We ran r²SCAN on V$_{4}$Rh$_{5}$Pt$_{4}$ (space group I4/m, tetragonal) and found that its DOS at the Fermi level (SOC included) is 0.81 per eV per atom and its SOC-corrected cohesive energy is 5.51 eV/atom. When Co(BF$_{4}$)F (space group C2/c, monoclinic) is calculated with r²SCAN+U, the elastic shear modulus is 11.5 GPa, the elastic modulus is 29.7 GPa, the Poisson's ratio σ is 0.30, the mass per unit volume is 3.07 g/cm^3, the bulk modulus B is 23.9 GPa and the universal elastic anisotropy (A$_{U}$) is 3.8. We ran r²SCAN on La$_{2}$YC$_{6}$ (space group C2/m, monoclinic) and found that its interband ε$_{2}$ at 3 eV is 1.6 and its interband ε$_{2}$ at 5 eV is 2.2. When Ca$_{3}$Rh$_{7}$Zn$_{2}$ (space group R$\bar{3}$m, rhombohedral) is calculated with r²SCAN, the interband ε$_{2}$ at 0.5 eV is 78, the interband ε$_{2}$ at 0.75 eV is 62, the interband ε$_{2}$ at 1 eV is 66, the interband ε$_{2}$ at 1.25 eV is 57, the interband ε$_{2}$ at 1.5 eV is 35 and the interband ε$_{2}$ at 2 eV is 23. When TlYbS2 (space group R-3m) is calculated with r²SCAN, the electron occupation of the 6s subshell per thallium atom is 1.8, the occupied Tl 6s band center relative to the valence band maximum is -3.90 eV, the electron occupation of the 6p subshell per thallium atom is 0.9, the electron occupation of the 5d subshell per ytterbium atom is 1.9, the electron occupation of the 4f subshell per ytterbium atom is 13.3 and the occupied Yb 4f band center relative to the valence band maximum is -1.51 eV. When Ba$_{2}$Zn$_{2}$In (space group Cmmm, orthorhombic) is calculated with r²SCAN, the interband ε$_{2}$ at 0.5 eV is 56, the interband ε$_{2}$ at 0.75 eV is 44, the interband ε$_{2}$ at 1 eV is 27, the interband ε$_{2}$ at 1.25 eV is 20, the interband ε$_{2}$ at 1.5 eV is 19 and the interband ε$_{2}$ at 2 eV is 13. We ran HSE06 on AgFeF$_{4}$ (space group Cmcm, orthorhombic) and found that its theoretical E$_{g}$^dir is 3.35 eV. We ran r²SCAN shifted to the HSE06 gap on NaSrCuS$_{2}$ (space group P2/c, monoclinic) and found that its index of refraction for c-polarized light (589 nm) is 2.08, its refractive index along the b axis at 589 nm is 2.18 and its refractive index along a* (λ = 589 nm) is 2.22. We ran r²SCAN on Bi$_{2}$TeO$_{6}$ (space group P2$_{1}$/c, monoclinic) and found that its slope of E$_{g}$ versus pressure is 0.9 meV/GPa, its theoretical band gap volume deformation potential is -0.03 eV, its theoretical logarithmic volume derivative of the minimum direct bandgap is -0.32 eV and its bulk modulus B is 28.4 GPa. When Hf$_{2}$Ti$_{4}$TaNb$_{2}$ (space group P$\bar{1}$, triclinic) is calculated with r²SCAN (remark: metallic, and in good metals electrons carry most of the heat), the Pugh's ductility index (B/G) is 2.89, the longitudinal wave velocity is 4.60 km/s, the transverse speed of sound is 2.24 km/s, the Debye velocity is 2.51 km/s, the T$_{D}$ is 282 K and the κ$_{L}$,min is 0.71 W/m·K. When Cs$_{3}$HoSb$_{2}$ (space group Ibam, orthorhombic) is calculated with r²SCAN+rVV10, the effective mass of electrons is 0.53 m_0. When Sr$_{3}$Ga$_{2}$P$_{4}$ (space group C2/c, monoclinic) is calculated with r²SCAN, the main component V$_{zz}$ of the EFG tensor at Ga is 1.57 ×10²¹ V/m², the Ga quadrupolar asymmetry parameter η$_{Q}$ is 0.72, the magnitude of the Ga quadrupole coupling constant is 6.48 MHz and the highest nuclear quadrupole resonance frequency of gallium is 3.51 MHz.